First-principles data

C2 adsorbed on the Co/Si termination of CoSi2(110)
functional: r2SCAN+rVV10//rev-vdW-DF2
remark: the same calculation in rev-vdW-DF2 missed its lab check
formation energy ΔEf with respect to gaseous CH4 and H2: 3.99 eV

zero-bias junction of w-Al0.67Sc0.33N(0001) with Ti-terminated TiN(111) on both sides, single-domain film of 6 cation layers, zigzag-chain ordering of the minority cation, abrupt interfaces, rocksalt TiN coherently strained to the film
functional: r2SCAN+rVV10
remark: the same calculation in HSE06 missed its lab check; the electrode is strained by up to 5.6%; the film is so thin that its interfaces distort its middle
Schottky barrier for electrons ΦBn (P away from the contact): 0.40 eV
electron Schottky barrier height with polarization pointing toward the interface: 1.79 eV
hole barrier Φh at the interface with negative bound polarization charge: 2.85 eV
depth of the valence-band maximum below the electrode Fermi level (P toward the interface): 1.47 eV

reaction of HfCl4 with CH3OH to form Hf(CH3O)Cl3 and HCl in the gas phase
functional: transition-state theory with Eckart tunneling on CCSD(T)//ωB97X-D3(BJ)
remark: the same calculation in ωB97M-V missed its lab check on rates; its basis overbinds saddles with such heavy atoms, so the barrier is probably too low
base-10 logarithm of the limiting high-pressure rate constant k∞ in cm³ molecule⁻¹ s⁻¹ at 100 °C: -13.6
base-10 logarithm of the limiting high-pressure rate constant k∞ in cm³ molecule⁻¹ s⁻¹ at 200 °C: -13.7
base-10 logarithm of the limiting high-pressure rate constant k∞ in cm³ molecule⁻¹ s⁻¹ at 300 °C: -13.6
base-10 logarithm of the limiting high-pressure rate constant k∞ in cm³ molecule⁻¹ s⁻¹ at 400 °C: -13.6

hydroxylated α-cristobalite SiO2(101) (4.9 OH/nm², single silanols), etch step (*O)3Si(SH) + HF(g) + H2O(g) → (*O)3SiF + H2O(g) + H2S(g) (HF replacing SH, with H2O as the proton's relay), A_cell = 1.63 nm²
functional: transition-state theory on r2SCAN+rVV10
remark: this method missed its lab check on barriers
common logarithm of the rate coefficient in s⁻¹ for crossing the barrier from the adsorbed state at 25 °C: -6.1
common logarithm of the rate coefficient in s⁻¹ for crossing the barrier from the adsorbed state at 250 °C: 1.3
common logarithm of the rate coefficient in s⁻¹ for crossing the barrier from the adsorbed state at 600 °C: 5.2

pseudomorphic Au on bare TiN(100)
functional: DFT-PBEsol
remark: the same calculation in r2SCAN+rVV10 missed its lab check on wetting; a layer relaxed to another structure in this method
formation energy per atom of monolayer 2 relative to the unstrained bulk metal: 0.18 eV
formation energy per atom of monolayer 3 relative to the unstrained bulk metal: -0.07 eV

gas-phase reaction NbOBr3 → NbOBr2 + Br
functional: a collision-limit estimate on ωB97M-V//PBE0-D3(BJ)
remark: not checked against measurements
upper-limit estimate of log10(k∞ / s⁻¹) at T = 200 °C: -21.1
upper-limit estimate of log10(k∞ / s⁻¹) at T = 300 °C: -14.4
upper-limit estimate of log10(k∞ / s⁻¹) at T = 400 °C: -9.7

monoclinic gallium oxide, boron at the gallium position, tetrahedral Ga site, neutral, B relaxed off the site, 1e20 defects/cm³, 300 K, relaxation-time approximation
functional: r2SCAN + T-matrix and Boltzmann transport
remark: this method missed its lab check
frequency below which phonons contribute 50% of κL: 2.1 THz
phonon MFP at 50% thermal conductivity accumulation: 81 nm

gas-phase dissociation NbMe4⁻ → NbMe3⁻ + CH3
functional: ωB97M-V//ωB97X-D3(BJ)
remark: not checked against measurements
dissociation energy at 0 K: 2.95 eV

baddeleyite-type hafnium oxide, silver interstitial, total magnetization (μB): 0 for q = +3, 1 for q = +2
functional: DFT-r2SCAN
remark: such values missed their lab check
E_rel (q = +3, from the q = +2 geometry): 0.85 eV
dimensionless Huang–Rhys coupling constant S for the defect relaxing in charge state +3 from its charge +2 geometry: 18
effective vibrational quantum ħΩ at charge +3 along the generalized coordinate Q between charge states +3 and +2: 38 meV
E_rel (q = +2, from the q = +3 geometry): 1.04 eV
dimensionless Huang–Rhys coupling constant S for the defect relaxing in charge state +2 from its charge +3 geometry: 24
effective vibrational quantum ħΩ at charge +2 along the generalized coordinate Q between charge states +3 and +2: 38 meV

non-crystalline AlN, one Ar atom
functional: transition-state theory on rev-vdW-DF2 on r2SCAN+rVV10 geometries
remark: not checked against measurements; a learned potential made the glass; uncertain by an order of magnitude or more; a real film may be far more permeable; in some cells a lower path may be missing, or one of the path's saddles is unconfirmed, so the barrier may be too low
common logarithm of the infinite-dilution permeability in mol m⁻¹ s⁻¹ Pa⁻¹ at T = 25 °C (median of 5 supercells): -139.4
common logarithm of the infinite-dilution permeability in mol m⁻¹ s⁻¹ Pa⁻¹ at T = 200 °C (median of 5 supercells): -93.2
common logarithm of the infinite-dilution permeability in mol m⁻¹ s⁻¹ Pa⁻¹ at T = 400 °C (median of 5 supercells): -69.8

ZrO2, tetragonal, S.G. P42/nmc, 6.25% of cation sites occupied by Si, in-plane lattice fixed to the polar phase's (001) plane at 0% biaxial strain, most stable orientation of this phase, one Zr30Si2O64 special quasirandom structure
functional: DFT-PBEsol
remark: the same calculation in r2SCAN+rVV10 missed its lab check; the tetragonal cell is distorted, and is tetragonal only on average
⟨ε^S⟩, static relative permittivity: 38.8
static permittivity normal to the film at fixed strain, with its fourfold axis in the film's plane: 45.1
lowest principal static dielectric constant at constant strain: 20.4
intermediate principal static dielectric constant (strain-clamped): 35.0
greatest principal value of the static relative permittivity tensor at zero strain change: 61.0

symmetric Σ33 (118) [1-10] tilt boundary in bcc tantalum
functional: DFT-r2SCAN
remark: not checked against measurements
separation work with plain, relaxed crystal surfaces as the final state: 4.46 J/m²
work of cohesion of the perfect crystal across the grain-boundary planes: 5.70 J/m²

the gas-phase dissociation InCl2(OEt)⁻ → InCl2⁻ + OEt
functional: ωB97M-V//ωB97X-D3(BJ)
remark: not checked against measurements; a structure keeps a stray imaginary mode
dissociation energy at 0 K: 1.66 eV

Pbcn-phase Hf0.5Zr0.5O2 with Lu substituting 6.25% of the cations, compensated by O vacancies at 1.56% of O sites, zero pressure, one Hf15Zr15Lu2O63 SQS
functional: DFT-PBEsol
remark: not checked against measurements
ΔE relative to the polar Pca2_1 phase: 110.7 meV per formula unit

clean m-ZrO2(-111), Si atom (bonded to 3 C and Cl) of intact adsorbed SiMe3Cl, adsorbate coverage of 0.75 per nm²
functional: PBEsol ΔSCF on r2SCAN+rVV10 geometries
remark: not checked against measurements; at best metastable, as a reacted form is lower
ΔEB(Si 2p3/2) relative to Si bound to one Cl and 3 C in gaseous (CH3)3SiCl: -0.20 eV

Se vacancy with added F near the interface of amorphous HfO2 on monolayer WSe2, d = 1.6 Å from interface 1 into ML WSe2
functional: HISS
remark: one site in one model; a metastable level in HSE06; the same calculation in HSE06 missed its lab check
trap energy above the valence band of 1L WSe2, +1/0 transition: 0.73 eV